{"formula": "clean monoclinic HfO2(001) surface", "case": "C atom (bonded to 3 H and C; 2.1 Å above the adsorbate-free surface's top heavy atom; one of 2 alike) of intact adsorbed AlEt3, coverage 0.95 per nm²", "xc": "PBEsol ΔSCF on r2SCAN+rVV10 geometries", "remark": "not checked against measurements; the surface is metastable, as it has a lower form; at best metastable, as a reacted form is lower", "C 1s binding energy shift relative to C bonded to 3 H and C in gas-phase AlEt3 [eV]": -0.62}
{"formula": "α-cristobalite SiO2(101) with 4.9 Q³ silanols/nm²", "case": "C atom (in C2H5Cl3W; bonded to 2 H, C and W) of the adsorbed product of the step O-WCl4* + BEt3 → O-WEtCl3* + BEt2Cl (earlier: WCl5 binds at O-H and loses Cl as HCl), coverage 0.61 per nm²", "xc": "r2SCAN ΔSCF on r2SCAN+rVV10 geometries", "remark": "not checked against measurements; the product may have lower forms", "core-level C 1s binding-energy shift (relative to C bonded to 3 H and C in gaseous BEt3) [eV]": -0.52, "initial-state part of the C 1s shift (relative to C bonded to 3 H and C in gaseous BEt3) [eV]": 1.05, "final-state (screening) part of the C 1s shift (relative to C bonded to 3 H and C in gaseous BEt3) [eV]": -1.57}